Formula, System, Functional, Remark, Result
monoclinic zirconia, "Ag_Zr defect, charge +2, spin 1/2, about C1 symmetry, nucleus: O with 3 Zr at 2.17 to 2.24 Å, with the most spin", r2SCAN on HSE06 geometries, "a lower, rearranged state exists", ¹⁷O NQCC -11.4 MHz; site spin magnetisation (Voronoi-cell integration) 0.707 electrons
interstitial O near the a-Al2O3/a-In3GaZn2O8 interface, "2.5 Å into the amorphous In3GaZn2O8 from interface 2, bonded to 1 Ga + 2 In + 1 Zn at charge +1, bonded to 3 In + 1 Zn at charge -2", TASK, one site in one model; the same calculation in HSE06 missed its lab check, (0/-2) charge transition level above the VBM of amorphous In3GaZn2O8 1.03 eV